When La2WO6 [Pmn21] (at 300 K) is calculated with r²SCAN, the lattice thermal conductivity along the a axis within a single 100 nm grain is 1.4 W/m-K, the lattice thermal conductivity along the b axis within a single 100 nm grain is 0.98 W/m-K and the lattice thermal conductivity κL of an individual 100 nm crystallite along the c axis is 1.4 W/m-K.

We ran r²SCAN on Ca3Si2O7 (tricalcium disilicate) [Ima2] (temp. 600 K) and found that its lattice thermal conductivity along the a axis within a single 100 nm grain is 1.4 W/m-K, its lattice thermal conductivity along the b axis within a single 100 nm grain is 1.5 W/m-K and its lattice thermal conductivity κL of an individual 100 nm crystallite along the c axis is 1.5 W/m-K.

When NaTbO2 [I41/amd] (at 300 K) is calculated with r²SCAN, the lattice thermal conductivity along the a axis within a single 100 nm grain is 3.8 W/m-K, the lattice thermal conductivity along the b axis within a single 100 nm grain is 3.8 W/m-K and the lattice thermal conductivity κL of an individual 100 nm crystallite along the c axis is 3.6 W/m-K.

We ran r²SCAN on BaSr2Ge3O9 [P-1] (at 600 K) and found that its lattice thermal conductivity along the a axis within a single 100 nm grain is 0.93 W/m-K, its lattice thermal conductivity along the b axis within a single 100 nm grain is 0.93 W/m-K and its lattice thermal conductivity κL of an individual 100 nm crystallite along the c axis is 0.97 W/m-K.